formula, space group, case, method, remark, result, expt.
CsPtF6, R-3m, -1% uniaxial strain along [1-100], DFT (r2SCAN), -, volume 18.0 Å³/atom, -
MgSnBi₂, #122, at 6 GPa, DFT (r2SCAN), -, volume 33.0 Å³/atom, -
CB₄Cl₆O, #160, +1.5% shear strain between [11-20] and [0001], r2SCAN+D3(BJ), doubtful: two programs disagree under rVV10, mean electron mass 2.29 m_e, -
WMoIr₂Ni₄, #38, -, DFT (r2SCAN), -, density of states within about 0.2 eV of the Fermi level 0.792 states/eV per atom; shear modulus (Hill average) 114.7 GPa; Young's modulus (Hill average) 304.4 GPa; Poisson's ratio (Hill average) 0.327; longitudinal speed of sound in a polycrystal 5.513 km/s; transverse speed of sound in a polycrystal 2.795 km/s, -
CoPd2Zn, P4mm, -0.75% biaxial strain in the (001) plane, DFT-PBEsol, -, strain normal to the (001) plane 1.212 %, -
Co2Ni3PtGe6, Pm, -, DFT (r2SCAN), -, calculated band gap 0.00 eV, -
spinel In₂CdS₄, -, -, revTPSS, -, mean electron mass 0.12 m_e, electron mass = 0.18 m_e
HfPdFeGa, #119, -, DFT-PBEsol, -, net moment 0.00 μB/atom, -